Calculated properties

crystal	space group	functional	shear modulus μ [GPa]	Young's modulus E [GPa]	lateral contraction ratio ν	volumetric mass density [g cm⁻³]	bulk modulus [GPa]	universal anisotropy index (5G_V/G_R + K_V/K_R − 6)	measured
Ca2 Mg1 S3	P3̄m1	DFT-r2SCAN	43.5	107	0.23	2.62	66.5	0.04	-
Ti3Mn2Al3	Immm	DFT-r2SCAN	66.0	162	0.22	4.53	97.0	2.0	-
BaYCuFeO5	P4mm	r²SCAN+U	65.0	166	0.28	6.10	105	1.3	-
In2 Pt9 Sb1	P4/mmm	DFT-r2SCAN	64.3	176	0.37	17.9	218	0.18	-
Ag2 Ba3 Sr2	C2/m	DFT-r2SCAN	7.1	18.0	0.27	4.17	12.3	0.84	-
Mn3 O4	Pbcm	r²SCAN+U	66.3	175	0.32	5.32	157	1.2	bulk modulus 166.6 GPa (high-pressure marokite type, powder, isothermal, zero-pressure value from 10-39 GPa data, derivative assumed 4, static compression); Mn3 O4 (hausmannite (alpha), I41/amd): density 4.84 g/cm³
C₂₀H₃₂Ag₂N₆O₆P₂	P1̄	r²SCAN+rVV10	6.8	18.4	0.35	2.00	18.6	3.9	-
Ge1 La1 O1 Zn1	P4/nmm	DFT-r2SCAN	35.4	90.4	0.28	6.35	62.7	1.2	-